compound; space group; system; method; remark; result
reaction Ru(C2H5)Cp(CO)2* → Ru(C2H5)Cp(CO)* + CO* on Ru(0001) precovered with 3.1 C2H5 per nm²; -; 1.59 nm² cell; harmonic transition-state theory on rev-vdW-DF2; "this method missed its lab check on clean surfaces' barriers; the barrier may be too high, as the path starts above the reactants' lowest state; any barrier to entering the layer is left out; may be too fast, as any rise to the separated fragments isn't counted"; log10(s_r) at 300 °C, with s_r the reactive sticking coefficient without blocking by the layer 0.0
Ru at the Mo(110)/β-Si3N4(0001) coincidence interface; -; one solute atom per 1.05 nm², matched at 15:2 surface cells, rotated by 19.5°, Si3N4 strained by 3.6% and 1.5%; r2SCAN; "this method missed its lab check; an idealized interface, with no sites tried inside the Si3N4; the fracture surfaces are metastable; the parted face has a broken bond, near which the guest sits; includes a transfer of charge that parted faces wouldn't have"; "Rice-Wang strengthening energy per solute atom (positive = strengthening, negative = embrittling), solute remaining on the Si3N4 surface 0.94 eV; change in work of separation per unit area, solute on the Si3N4 fracture surface 0.14 J/m2"
Ti; No. 194; Se_Ti at the unstable stacking fault along the 1/3[-12-10] slip path on (10-10); r2SCAN; "not checked against measurements; this method probably overstates the magnetism"; "segregation energy at the site closest to the fault plane (negative = bound) 0.042 eV; ΔE_seg (most favorable site near the fault, negative = segregation favored) -0.697 eV"
ordered Ga0.875Al0.125As; No. 216; substitutional Mo impurity at the Al site, an ordered alloy; DD-RSH-CAM; -; "zero-phonon line for hole capture in charge state 0 0.95 eV; relaxation energy E_rel (hole capture, initial charge 0) 0.19 eV; mean phonon energy E_ph for capture of a hole by the 0 charge state 22 meV; lower-bound Huang-Rhys factor for capture of a hole by the defect with charge 0 8.4; classical NMP hole-capture barrier (initial charge state 0) 0.78 eV; PL band maximum ħω_max for radiative capture of a VBM hole in charge state 0 0.76 eV"
InP (indium phosphide); -; In-on-P antisite, net spin 2 μB at charge +2 and 3 μB at charge +1; HISS + one-dimensional multiphonon theory with HSE06 coupling; "the spin is unsure; from an extrapolated curve; other routes probably dominate; such values missed their lab check badly, and real capture can be far faster"; electron capture cross section by direct multiphonon emission at room temperature for the defect in charge state +2 7.5e-20 cm²
bare Mo(110); -; "band of the up-and-down vibration of H bonded to three Mo (mixed with the in-plane vibration of H bonded to three Mo; 3 modes per cell) at the reacting site after the step SiH2* → SiH* + H* (earlier: SiH4 dissociates at its bond to H, then the fragment gives H to the face), 1.1 nm² cell"; PBEsol; "such values missed their lab check in r2SCAN+rVV10; the product may have lower forms"; harmonic freq. (intensity-weighted avg.) 1146 1/cm
Ge(001)-2×1 with adsorbed H on all spectator sites; -; band of the scissor of BH2 bonded to two Ge (one mode per cell) at the reacting site after the step B2H6(g) → BH3* + BH3(g) (at the two atoms of one dimer (bare Ge and bare Ge)), 2.6 nm² cell; r2SCAN+rVV10; "not checked against measurements; the product may have lower forms"; infrared band strength per cell for out-of-plane polarisation 28 km/mol
the reaction PtF6(g) + 3 (CH3)3CNH2(g) → Pt(s) + 3 CH3C(CH2)NH2(g) + 3/2 C2H4(g) + 6 HF(g); -; -; CCSD(T) with measured sublimation enthalpies; -; ΔH(298 K) of reaction -6.37 eV
shorted parallel-plate capacitor made of (0001)-oriented WZ Al0.75Y0.25N and (111)-oriented, zirconium-terminated ZrN electrodes; -; 8 cation planes thick, ordered alloy with zigzag chains of the rarer cation, rock-salt ZrN strained to fit the film, abrupt single-domain model; HSE06 band edges on the r2SCAN+rVV10 line-up; "this method missed its lab check; carriers spilled into the film in r2SCAN+rVV10, so barriers and fields reflect a pinned band edge, not the interface"; "electron injection barrier at the electrode from which the polarization points away -0.39 eV; Schottky barrier for electrons Φ_Bn (P toward the contact) 1.39 eV; hole Schottky barrier height with polarization pointing away from the interface 4.41 eV; φ_Bp at the interface where P points from the film into the electrode 2.63 eV"
cubic SrTiO3 (Pm-3m) with Sb on 12.5% of the Ti sites (2.1×10²¹ cm⁻³); -; periodic array of neutral dopants, at the undoped r2SCAN lattice, no spin-orbit coupling; LAK on r2SCAN geometries; "the same calculation in HSE06 missed its lab check; forms that distort the whole host were lower"; "electron optical mass (pristine host, rigid-band model, same carrier concentration) 0.818 mₑ; bare plasma frequency ω_p of the pristine host under rigid-band n-type doping to the same carrier density 1.88 eV"
bare GaN(10-10); -; "F atom (bonded to Ga of the surface; F-surface Ga 1.78 Å) of reacted NF3 (split into N2 (with N from the slab, on Ga) and 3 × F (on Ga)), coverage 1.01 per nm²"; PBEsol ΔSCF on r2SCAN+rVV10 geometries; "not checked against measurements; other products may be lower"; F 1s XPS chemical shift referenced to the F atom bonded to N in the free NF3 molecule -6.45 eV
amorphous SiO2 with 4.1 OH per nm²; -; etch step (*O)3SiF + CF2(g) → (*O)2SiF-CF2-*O (CF2 inserting into the Si-O back bond), at a site with one Si that starts bonded to F at 1.58, O at 1.60, O at 1.61 and O at 1.63 Å, whose 1.60 Å bond breaks, 1.45 nm² cell; r2SCAN+rVV10; "this method missed its lab check on barriers; one patch of a glass that a learned potential made; one site of one small amorphous model; the reference surface relaxed to a lower form; the surface is metastable, as it has a lower form"; "energy barrier from the adsorbed reactants to the transition state 0.55 eV; ΔE‡ measured from the separated reactants 0.32 eV; backward activation energy E_a,b 0.78 eV; ΔE‡_overall (maximum of E_j − E_i with state j after state i) 0.55 eV"
amorphous InGaZnO4 with 6.9 OH per nm²; -; "N atom (in C4H13N2OTi; bonded to 2 C and Ti, and to Ga of the surface) of the adsorbed product of the step O-Ti(NMe2)3* + H2O → O-Ti(NMe2)2(OH)* + HNMe2 (earlier: Ti(NMe2)4 binds at O-H and loses NMe2 as HNMe2), coverage 0.86 per nm²"; HSE06 ΔSCF on r2SCAN+rVV10 geometries; "its lab check passed, but had no case like this; one small patch, and a learned potential made the glass; the surface is metastable, as it has a lower form; the product may have lower forms"; BE(N 1s) relative to E_vac of the surface prior to adsorption (single-line experimental calibration) 403.36 eV
InAlP2 (P-4m2) with Sn on 6.25% of the In sites (6.8×10²⁰ cm⁻³); -; ordered alloy, periodic array of neutral dopants, at the undoped r2SCAN lattice, no spin-orbit coupling; LAK on r2SCAN geometries; "not checked against measurements; its carriers are neither clearly free nor bound"; "calculated average majority-spin in-gap impurity band energy relative to the VBM 2.19 eV; calculated energy of the in-gap impurity band bottom in the majority-spin channel with respect to the valence band edge 1.99 eV; calculated highest energy of the dopant-induced gap band in the majority spin channel with respect to the VBM 2.26 eV; degree of filling of the spin-majority impurity band in the forbidden gap 94 %; projection of the spin-up (majority) in-gap impurity band onto the Sn atom 28 %; fraction of the majority-spin in-gap impurity band localized on the nearest neighbors of Sn 41 %"
F on O's site in amorphous In-Ga oxide (In:Ga = 1:2); -; mean over sites; r2SCAN; "a learned potential made the glass; not checked against measurements"; Fermi level, counted upwards from the conduction band minimum, at which the ion takes two electrons and parts into a neutral O vacancy and a distant ion (charge +1) 0.62 eV
a-Al2O3 on bixbyite-type In2O3(001); -; "O vacancy (charge +2; 1.9 Å into the amorphous Al2O3 from the interface; nearest its centre are O at 1.9 Å, Al at 1.9 Å and O at 2.1 Å) in a stack"; PBEsol on HSE06 geometries; "atoms' shifts narrowly missed their lab check; one small model of the interface; includes a wider rearrangement of the stack"; "defect-induced initial-state O 1s core-level shift for one atom 1.9 Å from the defect center 0.93 eV; defect-induced initial-state Al 2p core-level shift for one atom 1.9 Å from the defect center 0.49 eV; defect-induced initial-state O 1s core-level shift for one atom 2.1 Å from the defect center 0.59 eV; defect-induced initial-state Al 2p core-level shift for one atom 2.5 Å from the defect center 0.52 eV; defect-induced ΔE_B(O 1s) (initial state, one atom 2.7 Å from the defect center, lower of 2 distinct values there) 0.20 eV; initial-state contribution to the defect-induced O 1s binding-energy shift ΔE_B of an individual atom 2.7 Å from the defect center (algebraically higher of 2 distinct shifts at that distance) 0.67 eV"
AlH(CH3)2* → AlH(CH3)* + CH3* on the (110) face of IrAl, Al/Ir-terminated, with 7.8 Cl nm⁻² preadsorbed; -; 1.02 nm² cell; r2SCAN+rVV10//rev-vdW-DF2; "the same calculation in rev-vdW-DF2 missed its lab check on clean surfaces' barriers; the saddle has no imaginary mode on a rigid slab; the surface itself rearranges; the layer rearranges into a higher form than its reference, and a lower one may exist; the barrier may be too low, as DFT didn't follow the whole path; it binds differently on the clean surface"; E_TS(covered) − E_TS(clean), both relative to the gas phase 1.43 eV
interstitial H near the SiO2/Si0.5Ge0.5(001) interface, with Si0.5Ge0.5 strained to match Si; -; 0.9 Å into the amorphous SiO2 from interface 2, bonded to 1 O at charge +1, bonded to 1 Si at charge -1, Fermi level at the VBM of Si0.5Ge0.5, against H2 molecules; HSE06; "one site in one model; its rebonding leaves an atom further out short of a bond; not checked against measurements"; formation energy for a defect charge of 0 1.32 eV
clean Au(111); -; ordered monolayer of the carboxylic acid C12H25NO2 (R-COOH → RCOO* + ½ H2, R = 11-aminoundecyl), 3.92 molecules per nm², 2 per cell; BEEF-vdW on rev-vdW-DF2 geometries; "not checked against measurements; without the herringbone reconstruction"; "ΔE_rxn per molecule (vs uncoated surface + gas, negative if favourable) -0.05 eV; work function of the bare surface 5.39 eV"
aqueous cleavage of the Ga-O bond of Ga(OH)2(H2O)-OIn(OH)2(H2O) (a cluster model of an oxide of In, Ga, Zn or Sn, such as IGZO or ITO) by HF with H3O⁺; -; 3 further explicit waters, etchant at 1 mol/L, its parts already together, a path on which the metal first binds the new group; r2SCAN-D4/SMD//B3LYP-D4; "this method missed its lab check; includes the metal's uptake of water; the metal may hold too few waters; forms with a further bridge, which can be much lower, were left out"; "G(reactant complex) − G(separated reactants) at 25 °C -117.7 kJ/mol; Gibbs free energy change at 25 °C from the separated reactants to transition state 1 (Ga-F bond-forming step) -92.2 kJ/mol; Gibbs free energy of the intermediate (bond intact, new non-water ligand on the metal) relative to the separated reactants at 25 °C -116.8 kJ/mol; Gibbs energy at 25 °C of the second transition state, where the gallium–oxygen bond breaks, referenced to infinitely separated reactants -86.8 kJ/mol; Gibbs free energy change from the separated reactants to the product complex at 25 °C -109.2 kJ/mol"
missing oxygen atom in the amorphous Ga2O3 network; -; 180-atom sample no. 1, Fermi level at the conduction band minimum, against ½O2; DD-PBE0; "a learned potential made the glass; not checked against measurements"; sum of the lowest formation energy and the long-range migration barrier, charge +2 6.82 eV
a 3-atom Nb cluster on graphene; -; unreacted with the surface; rev-vdW-DF2; the same calculation in r2SCAN+rVV10 missed its lab check; heaped or upright minus flat-lying energy difference 1.12 eV
MoOI2 adsorbed on Mo/Si-terminated tetragonal MoSi2(110); -; -; detailed balance with unit sticking on r2SCAN+rVV10//rev-vdW-DF2; the same calculation in rev-vdW-DF2 missed its lab check on binding energies; "log10 of the thermal desorption rate constant k_des in s⁻¹ at 200 °C -35.8; log10 of the thermal desorption rate constant k_des in s⁻¹ at 300 °C -26.2; log10 of the thermal desorption rate constant k_des in s⁻¹ at 400 °C -19.4"
a-In–Ga–Zn–O with cation ratio In:Ga:Zn = 10:1:1; -; O atom (bonded to 4 In at 2.15 to 2.33 Å), defect-free, quenched sample 6; LAK on r2SCAN geometries; "such values missed their lab check; a learned potential made the glass"; ¹⁷O quadrupolar coupling constant C_Q -1.47 MHz